Calculated properties

RbMg2Cd2Sb3 in Pmmm | r2SCAN+rVV10 | abs(CQ) for Mg 5.05 MHz | highest pure quadrupole resonance frequency of magnesium 1.37 MHz | EFG Vzz (Cd) -10.3 ×10²¹ V/m² | electric field gradient asymmetry η at the cadmium nucleus 0.30
C19H10BrCl3O in P-1 | r2SCAN+rVV10 | electron effective mass at 5° from [1−1−1] 2.1 mₑ | me* at 27° from the (100) plane normal 4.8 mₑ | electron effective mass at 18° from [01−1] 40 mₑ
Y3GaN in Cmcm | DFT-r2SCAN | logarithmic derivative of the magnetic moment with respect to volume -0.53 | incompressibility K 85.9 GPa
Hf6Zn5Ga in Immm | DFT-r2SCAN | mean imaginary part of the interband dielectric function from 800 to 2500 nm 25
CsCu2Sc3Te6 in C2/m | r2SCAN+rVV10 | me* (DOS) 1.4 mₑ | Nc at 300 K 4.4e+19 cm^-3 | splitting between the lowest and second-lowest conduction bands 0.44 eV | hole effective mass 0.27 mₑ | density of states effective mass of holes 0.36 mₑ | 300 K effective density of valence-band states NV 5.5e+18 cm^-3
ordered Mg0.75Cd0.25Te in P-43m | r2SCAN+rVV10 | EFG Vzz (Mg) -0.094 ×10²¹ V/m² | electric field gradient asymmetry η at the magnesium nucleus 0.00 | abs(CQ) for Mg 0.450 MHz | highest pure quadrupole resonance frequency of magnesium 0.135 MHz | EFG Vzz (Cd) 0.00 ×10²¹ V/m² | EFG Vzz (Te) 9.66 ×10²¹ V/m²
Fr2NaTlCl6 in Fm-3m | DFT-HSE06 | calculated minimum direct band gap 3.16 eV | calculated Eg^SOC 3.14 eV | calculated minimum direct band gap with spin-orbit coupling 3.14 eV
Mg2Ir2Al3 in C2/m | DFT-r2SCAN | density of states at the Fermi energy 0.38 per eV per atom
LaCuAs2 in Fmm2 | DFT-r2SCAN | plasma frequency ωp 3.55 eV | Fermi velocity vF (rms) 7.92 ×10⁵ m/s | bulk resistivity × electron mean free path 34.2 ×10⁻¹⁶ Ω m² | ωp,min 0.80 eV | highest plasma frequency ωp in any direction 5.61 eV | resistivity–mean free path product along the best axis 15.2 ×10⁻¹⁶ Ω m²
ScRh4CuIn2 in P4/mmm | DFT-r2SCAN | optical reflectivity R at 450 nm 50 % | optical reflectivity R at 550 nm 55 % | optical reflectivity R at 633 nm 55 % | optical reflectivity R at 650 nm 55 %
MgCu2-type CeOs2 | DFT-r2SCAN | wavelength of the dip in R(λ) 580 nm | reflectance at the dip 56 %
NaTl(BF4)2 in P-3 | DFT-r2SCAN | ab-plane effective electron mass 0.95 mₑ | electron effective mass along [001] 0.89 mₑ